Si_C-Mg_Si in 4H-carborundum (4H polytype, charge +3, Cs symmetry, local vibrational mode: the 2nd highest of 4, mostly of atoms other than the defect's Si, in a phonon gap) was studied in r2SCAN, where its mode localisation by kinetic energy fraction on the more weakly participating of 2 Si neighbours 2.44 Å from the defect's Si equals 0.03 and its squared amplitude of the mode's normalized mass-weighted eigenvector on one Si atom 2.49 Å from the defect's Si equals 0.02.
Within r2SCAN, As_i in c-boron nitride (lowest-energy state along the hop path) (remark: a rival form or path lies close; not checked against measurements) is found to have a relaxation volume ΔV_rel of the -1 charge state, Fermi energy at the valence band edge of 24.6 Å³ and a relaxation volume of the defect with charge -1, electron chemical potential at the CBM of 24.1 Å³.
The band of the C-H stretch of CH bonded to two C and Mo (one mode per cell) at the reacting site after the step RuCp2 → Ru(C5H5)* + C5H5* on bare (110)-oriented Mo (lateral cell size 1.1 nm²) was studied in r2SCAN+rVV10 (remark: such values missed their lab check in r2SCAN+rVV10; the product may have lower forms), where its ω_harm equals 3194 cm-1, its anharmonic wavenumber estimated from a Morse potential equals 3065 cm-1 and its harmonic frequency with H replaced by D equals 2362 cm-1.
Within r2SCAN on HSE06 geometries, v_La-Si_La in hexagonal lanthanum sesquioxide (charge -1, spin 1/2, about C1 symmetry, nucleus: La with 7 O at 2.26 to 2.93 Å, 2.51 Å from the atom with the most spin) (remark: this charge is never the stable one) is found to have a spin-up minus spin-down electron count in the atom's Voronoi cell of -0.005 electrons.
Within all-electron r2SCAN ΔSCF on r2SCAN+rVV10 geometries, a C atom (bonded to 3 H and N) of gaseous methylamine (MeNH2) (molecule in vacuo) is found to have a XPS chemical shift of C 1s vs. C bonded to 4 H in CH4(g) of 0.75 eV.
O-deficient site (V_O) with 2 H added, close to the a-ZrO2/a-SiO2 interface (depth in a-ZrO2 = 0.3 Å, relative to interface 1) was studied in HISS (remark: one site in one model; shallow levels aren't counted; the passivant doesn't stay bonded at the defect; a nearby site is lower; a lower state of another sort isn't counted), where its energetically favored charge state with the Fermi level at the top of the valence band of amorphous ZrO2 equals 4 e and its stable charge state with the Fermi level at the conduction band minimum of a-ZrO2 equals -2 e.
the gas-phase dissociation B(CH2Ph)Cl2 → BCl2 + CH2Ph was studied in CCSD(T)//ωB97X-D3(BJ) (remark: not checked against measurements), where its bond cleavage energy at 0 K equals 3.98 eV.
interstitial O atom in the vicinity of the a-Al2O3/a-In3GaZn2O8 interface (2.7 Å into the amorphous In3GaZn2O8 from interface 1, bonded to 1 In + 1 O + 1 Zn at charge +1, bonded to 2 Ga + 1 In at charge -2, Fermi level at the VBM of amorphous In3GaZn2O8, against O2 molecules) was studied in HISS (remark: one site in one model; the defect moves or rebonds away from this site; not converged with the cell's size; not checked against measurements), where its defect formation energy E_f for q = 0 equals 0.85 eV.